Simulation summary

Q: What does PET-MAD (a learned potential, grain ang: 18, relaxed ang: 14) give for form II of the (11-23) grain boundary in Ru?
A: The interfacial energy of the grain boundary is 1.79 J m-2 and the GB excess volume is 0.329 angstrom.

Q: What does LDA (VASP, on a learned potential's structure) give for a Σ = 17 (334) boundary in molybdenum?
A: The interfacial energy of the grain boundary is 2.02 J m-2.